Task: estimate the DFT-r2SCAN result for orthorhombic CdGaAsS (space group Pca2_1).
Answer: calculated minimum direct energy gap 1.22 eV

Task: estimate the DFT-HSE06 result for orthorhombic Ca2CeO4 (calcium cerium oxide) (space group Pbam).
Answer: calculated minimum direct energy gap 4.17 eV